We ran SCAN on CsCl-type PdMn (remark: not the ground state) and found that its density of states within about 0.2 eV of the Fermi level is 0.506 states/eV per atom, its spin polarisation near the Fermi level is -46.45 % and its largest spin moment on one atom is 4.149 μB. Experiment gives PdMn (P4/mmm) an ordered moment of 4.4 μB (for Mn, neutron diffraction).
We ran DFT-PBEsol on MgPt2In (I4/mmm) (+3% biaxial strain in the (001) plane) and found that its lowest optical phonon at the zone centre (negative if imaginary) is 75.29 cm⁻¹.
When Sn₃Ca₂O₈ (C2/m) is calculated with hybrid DFT (HSE06), the calculated band gap is 4.3 eV.
We ran hybrid DFT (HSE06) on GeVAsO₆ (P312) and found that its volume is 11 Å³ per atom.
We ran TASK on cubic double perovskite MnSr₂TeO₆ (remark: not the ground state) and found that its net moment is 0.5 μB per atom.
When Bi₄Ga₄CdO (R3m) is calculated with DFT-PBEsol, the density of states within about 0.2 eV of the Fermi level is 0.145 states/eV per atom.
When GeSiS4 (I-4) is calculated with PBEsol+D3(BJ) (remark: doubtful: it relaxed to a cell whose proportions differ from the given one's by over 8%), the energy of formation is -0.7 eV per atom.
We ran MACE-MPA-0 (machine-learned potential) on BiSeO (I4/mmm) (at a pressure of 2 GPa) and found that its volume is 21 Å³ per atom.
We ran DFT-PBEsol on InTi₃N (Pm-3m) ((001)-plane biaxial strain: -2%) and found that its mean in-plane stress, positive in tension is -3.246 GPa.
When Al₂SSe₂ (I4₁md) is calculated with r2SCAN+D3(BJ), the density is 3.042 g/cm³, the mean distance to the nearest neighbour is 2.283 Å, the lattice constant a is 6.934 Å, the lattice constant c is 11.08 Å and the shortest distance from Al to another atom is 2.204 Å.
When CdNi₂Sr (R-3m) is calculated with hybrid DFT (HSE06), the density of states within about 0.2 eV of the Fermi level is 0.357 states/eV per atom.
When CoSn2 (Fm-3m) (-0.5% biaxial strain in the (001) plane) is calculated with hybrid DFT (HSE06), the calculated band gap is 0.0 eV.
When ordered Mg₀.₂Cd₀.₄Hg₀.₄Te (Imm2) is calculated with r2SCAN50, the calculated band gap is 3.3 eV.
We ran N12 on ordered In₀.₂₅Al₀.₇₅Sb₀.₂₅As₀.₇₅ (P3m1) (under biaxial strain of +3% in the (10-10) plane, other dimensions fixed) and found that its energy relative to the unstrained cell is 20.07 meV/atom and its mean in-plane stress, positive in tension is 4.031 GPa.
When MgZn2S2Te (Imm2) (-0.8% uniaxial strain along [100]) is calculated with DFT (r2SCAN), the mean lattice thermal conductivity at 300 K is 9.311 W/(m K) and the mean lattice thermal conductivity at 300 K with a single isotope of each element is 9.681 W/(m K).
We ran SOGGA on Sr2Sn4Te5S (C2/m) (remark: doubtful) and found that its long-wavelength refractive index (mean over directions) is 4.837.
We ran HSE12s on Hf2SnN MAX phase (P63/mmc) and found that its volume is 17 Å³ per atom.
We ran optPBE-vdW on IrPdGeSi (Cmmm) and found that its volume is 15 Å³ per atom.
When RuPdAs (F-43m) is calculated with optB86b-vdW, the density of states within about 0.2 eV of the Fermi level is 0.476 states/eV per atom and the mean Fermi velocity is 6.061 10⁵ m/s.
When Zn₃CaBa₂O₃S₃ (R3) ((0001)-plane biaxial strain: -4.5%) is calculated with DFT-PBEsol, the energy relative to the unstrained cell is 34.12 meV/atom and the mean in-plane stress, positive in tension is -6.525 GPa.
When Y2LuInO (P4/mmm) (at 15 GPa) is calculated with DFT-PBEsol, the lowest optical phonon at the zone centre (negative if imaginary) is 122.6 cm⁻¹.
When MnTi₃Ta₂ (R-3m) is calculated with hybrid DFT (HSE06), the density of states within about 0.2 eV of the Fermi level is 0.647 states/eV per atom.
When CuCaTeF (P4/nmm) (under biaxial strain of +1.5% in the (001) plane, other dimensions fixed) is calculated with DFT-PBEsol, the lowest optical phonon at the zone centre (negative if imaginary) is 32.39 cm⁻¹.
When PtTiSi (P6₃mc) is calculated with DFT (r2SCAN), the bulk modulus is 174 GPa.